At the r²SCAN level, BaCuMg<sub>2</sub>S<sub>4</sub> (space group Cmcm, no. 63) shows a shortest Cu–S distance of 2.25 Å, a shortest Mg–S distance of 2.60 Å and a shortest Ba–S distance of 3.10 Å.